Calculated properties

HfPt$_2$Zn (space group Pmmn), (0 0 1) slab, slab: large / RPBE / RPBE ΔE$_{ads}$(*C): 3.06 eV / RPBE ΔE$_{ads}$(*O): -0.39 eV / RPBE adsorption energy difference E$_{ads}$(C) − E$_{ads}$(O): 3.45 eV
Pt$_9$Au$_6$B$_2$ (space group P31m), (0001) slab, slab: large / RPBE / RPBE ΔE$_{ads}$(*C): 4.83 eV / CH$_3$ adsorption energy (RPBE): 1.24 eV / RPBE adsorption energy of C relative to that of CH$_3$: 3.59 eV
NbGa$_2$Al (space group I$\bar{4}$m2), (1 1 2) slab / RPBE / RPBE ΔE$_{ads}$(*C): 2.56 eV
NiPt$_2$Sn$_6$ (space group P4bm), (1 1 2) slab / RPBE / RPBE ΔE$_{ads}$(*C): 3.80 eV / CH$_3$ adsorption energy (RPBE): 0.78 eV / RPBE adsorption energy of C relative to that of CH$_3$: 3.02 eV